amorphous InGaZnO_x (In/Ga/Zn molar ratio 2/2/1), In atom (bonded to 6 O; 3.24 Å from the defect) at interstitial H (charge +1; as a hydroxyl; nearest metals Ga at 2.5 Å, Ga at 2.5 Å, In at 2.6 Å, Ga at 2.7 Å and In at 3.1 Å) / r²SCAN (remark: not checked against measurements; a learned potential made the glass; without the cell's charged background, about 0.2 eV higher per unit of positive charge; with the core hole its sign may differ) / initial-state ΔBE(In 1s) vs. the In mean in the defect-free film: -0.54 eV / ΔE<sub>B</sub>(In 1s, initial state) with respect to the same site in the defect-free cell: 0.10 eV
3-atom Cu cluster on bare hexagonal La2O3(0001), lowest form found, unreacted with the surface / GGA-PBEsol (remark: the same calculation in r2SCAN+rVV10 missed its lab check) / E<sub>b</sub> = [n E<sub>adatom</sub>/slab − E<sub>cluster</sub>/slab − (n − 1) E<sub>slab</sub>]/n: 1.11 eV / reaction energy for cluster(N) → cluster(N−1) + isolated adatom, all adsorbed: 1.37 eV / E<sub>form</sub> per atom (vs. bulk metal): 1.72 eV / binding energy per atom relative to free atoms (positive = bound): 2.36 eV
thermal ALD of Rh on Rh(111) from Rh(acac)(CO)2, then B2H6, doses: 10 Pa for 2 s then 100 Pa for 10 s, with 5 s purges, acac: acetylacetonate / a mean-field microkinetic model on r²SCAN+rVV10//rev-vdW-DF2 (worse than guessing on published processes) (remark: this model missed its lab check; the model has no sink for the precursor's carbon, so any that stays limits growth; saturation is unsure, as dense layers rebuild the surface; the slab's lower magnetic state isn't used; unlimited, CVD-like growth from an endless supply of gas, with solid B favoured) / net GPC (Rh, 300 °C): 0.42 atoms/nm² / net GPC (Rh, 400 °C): 14 atoms/nm²
clean Pt(111) surface, reaction Hf(NMe2)4 → Hf(NMe2)3* + NMe2* (Hf(NMe2)4 = tetrakis(dimethylamido)hafnium) at a full inhibitor layer of trimethoxy(propyl)silane (bound by Si(nPr)(OMe)3 → SiC6H15O3* + ½ H2; 1.8 per nm²), 1.67 nm² cell / r²SCAN+rVV10 (remark: not checked against measurements) / reaction energy to the adsorbed products, relative to the separated reactants: -0.53 eV
Co1 Si2 (335) surface, fluorite structure, unreconstructed, terrace ending in a whole Si-Co-Si layer, vicinal to (111), third lowest-energy edge termination in PBEsol at midway chemical potentials, whose least coordinated atom is Co with 4 neighbours, with 1 fewer Si atom per period than the crystal and its terraces would have / LDA on rescaled PBEsol geometries (remark: not checked against measurements) / specific surface energy (chemical potentials midway between the pure elements' limits): 2.3 J/m2
P substituting for Co at the coincidence interface of Si-terminated CoSi2(111) with Ti(0001), substituting on the most compressed Co site, one solute atom per 0.86 nm², matched at 7:12 surface cells, rotated by 10.9°, Ti strained by -2.2% and -2.2% / r²SCAN (remark: not checked against measurements; an idealized interface, with no sites tried inside the Ti; the partner has distorted; the host has moments that may be an artifact; the interface was relaxed in a higher electronic state) / solute segregation energy, referenced to a substitutional site in bulk CoSi<sub>2</sub> (negative values favour segregation): 0.32 eV
interstitial C at the coincidence interface of Si-terminated NiSi2(111) with Ti-terminated TiN(111), one solute atom per 0.88 nm², matched at 7:12 surface cells, rotated by 10.9°, TiN strained by -2.8% and -2.8% / RPBE (remark: the same calculation in r2SCAN missed its lab check; an idealized interface, with no sites tried inside the TiN; the conductor would break within itself first) / Rice-Wang change in work of separation per solute atom, solute on the NiSi<sub>2</sub> fracture surface (negative if embrittling): 0.99 eV
dissociative electron attachment to gas-phase PH<sub>2</sub>(NH<sub>2</sub>) forming NH<sub>2</sub>⁻ and PH<sub>2</sub> / B2GP-PLYP-D3(BJ)//ωB97X-D3(BJ) (remark: not checked against measurements) / minimum energy thermochemically required for the reaction at 0 K: 2.49 eV